First-principles data

HSE06 predicts that K2TiF6 (P63mc) has a theoretical smallest direct gap of 7.21 eV and a theoretical Eg (with SOC) of 7.19 eV.
r2SCAN+U predicts that Li2VWO6 (P1) has an atomic volume of 9.9 Å3/atom.
r²SCAN gives Ba8Sn2Ge (C2/m) a shortest Ba–Ge bond length of 3.40 angstrom and a shortest Ba–Sn bond length of 3.58 angstrom.
r²SCAN predicts that CaYNi4Si4 (P4/mmm) has a volume-normalized absorption cross section of a small nanosphere in water (400–700 nm) of 25 μm²/μm³ and a volume-normalized absorption cross section of a small nanosphere in water (700–1350 nm) of 6.7 μm²/μm³.